- hydroxylated MgO(111) substrate with 13.1 × 10¹⁴ bridging OH groups/cm², C atom (bonded to 3 H and N; C-N 1.45 Å; one of 6 alike) of intact adsorbed Hf(NMe2)4, coverage = 1.09/nm2: r2SCAN ΔSCF on r2SCAN+rVV10 geometries (remark: its lab check passed, but had no case like this) core-level C 1s binding energy (from the vacuum level of the adsorbate-free surface, calibrated to one measured line) 289.06 eV
- zinc-blende ZnS (F-43m, No. 216), sulfur divacancy (V_S–V_S), q = 0: DFT-r2SCAN Bader charge of Zn (one atom 0.9 Å from the defect's centre) 0.38 e, Bader charge of S (one atom 2.6 Å from the defect's centre) -0.95 e, Bader charge of S (one atom 2.7 Å from the defect's centre) -0.95 e, Bader charge of Zn (one atom 2.9 Å from the defect's centre) 0.76 e, Bader charge of Zn (mean over 2 atoms 3.2 Å from the defect's centre) 0.64 e, Bader charge of Zn (one atom 3.4 Å from the defect's centre) 0.74 e
- Eu-doped tetragonal (P42/nmc) HfO2 with Eu on 18.8% of cation sites and compensating vacancies on 4.69% of O sites, fully relaxed Hf26Eu6O61 supercell, one special quasi-random structure: DFT-PBEsol (remark: not checked against measurements; the tetragonal cell is distorted, and is tetragonal only on average; nearer to cubic than to tetragonal; 4f levels left out) calculated band gap (counting any defect levels) 4.04 eV
- alpha-quartz SiO2 (P3221), N on O's site next to interstitial Li, charge -1, spin 1/2, about C1 symmetry, nucleus: Si with 4 O at 1.66 to 1.74 Å, with the most spin: r2SCAN on HSE06 geometries (remark: this charge is never the stable one) net spin on the atom (in its Voronoi cell) 0.496 electrons
- polar orthorhombic (Pca21) HfO2 with La on 3.12% of the cation sites and P on 3.12% of the cation sites, stress-free, one quasi-random Hf30LaPO64 cell, single domain, axis 1 the long one and 3 along the polarization as counted from fluorite: DFT (LDA) (remark: not checked against measurements) elastic constant C11 371 GPa, elastic constant C22 372 GPa, elastic constant C33 369 GPa, elastic constant C23 142 GPa, elastic constant C13 129 GPa, elastic constant C12 150 GPa
- bare Cu(100) surface, ordered monolayer of C6H6O (R-OH → RO* + ½ H2, R = phenyl), surface density 4.51 molecules per nm², 2 in each cell: rev-vdW-DF2 mean number of bonds to the surface 2 per molecule, mean bond length from the molecule's O to the surface's Cu 2.01 Å
- 4H-carborundum, Be-for-Si substitution (Be_Si), 4H polytype, charge -1, spin 1/2, on the hexagonal site of Si, about Cs symmetry, nucleus: C with 3 Si at 1.85 to 1.86 Å, with the most spin: PBEsol on HSE06 geometries isotropic ¹³C hyperfine coupling a 49.3 MHz, axial ¹³C hyperfine coupling b (A∥ = a + 2b) 39.7 MHz, net spin on the atom (in its Voronoi cell) 0.435 electrons
- thermal ALD of CoSi on Co/Si-terminated CoSi(100) from CoCp2, then SiH3Cl, doses: 10 Pa for 2 s then 100 Pa for 10 s, with 5 s purges: a mean-field microkinetic model on rev-vdW-DF2 (worse than guessing on published processes) (remark: this model missed its lab check; growth from the precursor alone may be false; the model has no sink for the precursor's carbon, so any that stays limits growth; some by-products' volatility is assumed; no growth of CoSi, with solid C favoured; that may be false, as this functional puts deposition too far uphill) net Co growth per cycle (100 °C) 0.00 atoms/nm², net Si growth per cycle (100 °C) 0.00 atoms/nm²
- formation of the neutral complex [Zn(C7H4O3)(H2O)4] from [Zn(H2O)6]²⁺ and C7H4O3²⁻ with release of 2 H2O in aqueous solution, ligand, in any protonation state: salicylate: PBE0-D3(BJ)/SMD//B3LYP-D4 with 12 explicit outer waters (remark: the same calculation in ωB97M-V/SMD missed its lab check; the method's mean absolute error on like measurements is 3.3 log units; a structure keeps a stray imaginary mode) log10 of the binding constant at 25 °C 9.5
- α-aluminium oxide, Pt-for-Al substitution (Pt_Al), spin-1/2 center with charge -2 and roughly C1 symmetry: r2SCAN on HSE06 geometries (remark: this charge is never the stable one) net spin on all the Al atoms 0.02 electrons, net spin on all the O atoms 0.28 electrons, net spin on all the Pt atoms 0.70 electrons
- diamond (carbon), I on a lattice site (I_C), q = +2, 1 unpaired spin: DFT-r2SCAN displacement of I from the lattice site 0.16 Å
- β-phase Si3N4(10-10) with 4.5 nm⁻² NH2 and 4.5 nm⁻² NH, with 3.0 nm⁻² NH2 exchanged for F, periodic surface cell, 1.32 nm² in area: r2SCAN+rVV10 mean Bader charge before the modification (surface Si bonded to 1 F of the added atoms) 3.21 e, mean Bader charge after the modification (surface Si bonded to 1 F of the added atoms) 3.26 e, mean length of the intact back bonds to N before the modification (surface Si bonded to 1 F of the added atoms) 1.733 Å, mean length of the intact back bonds to N after the modification (surface Si bonded to 1 F of the added atoms) 1.712 Å